At the HSEsol level, GdO2 (Fm-3m) (at 4 GPa) shows a max. atomic spin moment ms of 6.826 μB.